Calculated properties

compound	space group	theory	remark	result
Zr2InN(0001) grown on KTaO3(110), fit 2	-	r²SCAN+rVV10	this method failed a lab check: work of separation	work of separation 2.50 J/m²
BaTe(100) grown on Ca2Ge(001)	-	r²SCAN+rVV10	-	work of separation 0.651 J/m²; shortest distance across 3.13 Å; interface dipole -0.148 eV
cubic ZnS(110) on top of BaS(100)	-	r²SCAN+rVV10 with HSE06 band edges	-	valence offset (film less substrate) -0.261 eV; conduction offset (film less substrate) 0.0775 eV
Ta2Fe	I4/mcm	PBEsol	-	shear modulus 64 GPa; Young's modulus 176 GPa
hexagonal ZnS(10-10) [4H polytype] grown on LiF(100)	-	r²SCAN+rVV10	-	work of separation 0.325 J/m²; shortest distance across 2.10 Å; interface dipole 1.26 eV
In0.5Ga0.5As0.9375Sb0.0625/Al0.1875Ga0.8125As0.75Sb0.25 heterojunction, coherently strained to (001)-oriented InP	-	HSE06 + SOC	-	electron barrier from the first layer into the second 0.423 eV; hole barrier from the first layer into the second -0.114 eV; computed first layer's gap 0.562 eV; computed second layer's gap 0.872 eV
BeGeN2	P4_12_12	r2SCAN	-	formation energy -0.70 eV/atom
R-3m RbYS2(11-20) on I4/mmm Bi2O2Se(101)	-	r²SCAN+rVV10 with HSE06 band edges	-	valence offset (film less substrate) 0.164 eV; conduction offset (film less substrate) 2.44 eV
SnS2/HfS3 heterobilayer	-	r²SCAN+rVV10 with HSE06 band edges	this method failed a lab check: barrier for holes	hole barrier from the lower sheet into the upper 0.789 eV
TiO2(101) [I4_1/amd] on top of BaZrO3(110)	-	r²SCAN+rVV10 with HSE06 band edges	-	valence offset (film less substrate) -0.00838 eV; conduction offset (film less substrate) -1.10 eV
Ta2Se3(10-1) grown on SrO(100)	-	r²SCAN+rVV10	this method failed a lab check: work of separation	work of separation 0.408 J/m²
trigonal SiO2(01-11) on top of hexagonal CdS(11-20)	-	r²SCAN+rVV10 with HSE06 band edges	-	valence offset (film less substrate) -2.11 eV; conduction offset (film less substrate) 3.56 eV